HSE06 gives Ta₅Pt(110) [C2/m] (d_slab = 12.7 Å) an electronic density of states near the Fermi level (within about 0.2 eV) of 0.539 states/eV per atom.
r2SCAN-L predicts that barium at the strontium position in ordered Sr₀.₁₂₅Ca₀.₈₇₅ [Fm3̄m] (1 of 4 replaced) (remark: doubtful: it includes the strain energy of another functional's geometry) has a substitution energy of 0.16 eV.